isolated neutral Ni–Ag diatomic system, lowest electronic state found, head-on collision, by centre-of-mass energy by scalar-relativistic ωB97M-V (remark: not checked against measurements) → classical turning point at 1000 eV 0.610 angstrom, classical turning point at 3000 eV 0.4389 angstrom
interstitial boron at the coincidence boundary between RuAl(110) and the Si-terminated (111) surface of 3C-SiC, one solute atom per 1.64 nm², matched at 13:20 surface cells, rotated by 16.1°, SiC strained by 0.8% and -1.3% by r²SCAN (remark: not checked against measurements; an idealized interface, with no sites tried inside the SiC; the host has moments that may be an artifact) → E_seg,min (bulk interstitial reference in RuAl, negative = bound) -1.40 eV
amorphous Si3N4 with surface densities of 4.3 NH2 and 4.3 NH per nm², reaction NH2* + aniline → NHPh* + NH3, 1.16 nm² cell by ωB97M-V//r²SCAN+rVV10 (remark: r2SCAN+rVV10 missed its lab check on barriers; its edge-sharing tetrahedra may be unusually reactive; one patch of a glass that a learned potential made; the slab has a lower form) → energy of the transition state with respect to the separated reactants 1.05 eV
zircon-type ZrSiO4, Al substituting for Si, with the pure elements as reservoirs by rev-vdW-DF2 with HSE06 band edges (remark: not checked against measurements) → formation energy ΔEf with the Fermi level at the center of the bandgap 0.57 eV, defect charge state q (EF at midgap) -1 e